{"compound": "Pt5Ag7 intermetallic", "space_group": "Pm, No. 6", "system": "neutral V_Pt (site 1 of 5), 36 atoms per supercell", "method": "r2SCAN", "mean outward relaxation of the nearest neighbours around the defect [Å]": -0.040, "max. displacement of host atoms [Å]": 0.099}
{"compound": "TaWMo5 intermetallic", "space_group": "I4mm, No. 107", "system": "neutral V_Mo (site 5 of 5), 35 atoms per supercell", "method": "r2SCAN", "remark": "doubtful: the result may have an error that comes from the set-up or the analysis", "mean outward relaxation of the nearest neighbours around the defect [Å]": -0.026}
{"compound": "Bi2 Cl1 Eu1 O4", "space_group": "P4/mmm, No. 123", "system": "neutral V_Eu, 32 atoms per supercell", "method": "PBEsol", "mean outward relaxation of the nearest neighbours around the defect [Å]": 0.139, "max. displacement of host atoms [Å]": 0.143}
{"compound": "TaPt3S4Se4", "space_group": "P3m1", "system": "neutral Pt vacancy (site 1 of 3), 36-atom cell", "method": "r2SCAN+D3(BJ)", "mean outward relaxation of the nearest neighbours around the defect [Å]": 0.106, "max. displacement of host atoms [Å]": 0.328}
{"compound": "yttrium manganese carbide YMnC2", "space_group": "P6_3/mmc, No. 194", "system": "neutral V_Mn, 32 atoms per supercell", "method": "r2SCAN", "mean outward relaxation of the nearest neighbours around the defect [Å]": 0.055, "max. displacement of host atoms [Å]": 0.076}
{"compound": "Ca2Cu4Zn3Al intermetallic", "space_group": "P-4m2, No. 115", "system": "neutral Cu_Zn (5-fold site), 30 atoms per supercell", "method": "r2SCAN", "mean outward relaxation of the nearest neighbours around the defect [Å]": -0.080, "max. displacement of host atoms [Å]": 0.124}
{"compound": "Ti3AlC", "space_group": "Cmcm", "system": "neutral Al vacancy, 30-atom cell", "method": "r2SCAN", "mean outward relaxation of the nearest neighbours around the defect [Å]": 0.005, "max. displacement of host atoms [Å]": 0.058}
{"compound": "Sr3PdGa3 intermetallic", "space_group": "P-1, No. 2", "system": "neutral V_Pd, 28 atoms per supercell", "method": "r2SCAN", "mean outward relaxation of the nearest neighbours around the defect [Å]": -0.038, "max. displacement of host atoms [Å]": 0.498}
{"compound": "CaLa2Zn intermetallic", "space_group": "P4mm, No. 99", "system": "neutral V_Zn, 32 atoms per supercell", "method": "r2SCAN", "mean outward relaxation of the nearest neighbours around the defect [Å]": -0.032, "max. displacement of host atoms [Å]": 0.301}
{"compound": "Ba2Ag3In4Ga intermetallic", "space_group": "P-4m2, No. 115", "system": "neutral V_Ba, 30 atoms per supercell", "method": "r2SCAN", "mean outward relaxation of the nearest neighbours around the defect [Å]": -0.040, "max. displacement of host atoms [Å]": 0.434}
{"compound": "TiMoN", "space_group": "P4/nmm", "system": "neutral Ti vacancy, 24-atom cell", "method": "r2SCAN", "mean outward relaxation of the nearest neighbours around the defect [Å]": 0.066, "max. displacement of host atoms [Å]": 0.122}
{"compound": "ordered W0.5Mo0.5", "space_group": "Amm2, No. 38", "system": "neutral V_Mo (site 1 of 3), 36 atoms per supercell", "method": "r2SCAN", "mean outward relaxation of the nearest neighbours around the defect [Å]": -0.016, "max. displacement of host atoms [Å]": 0.029}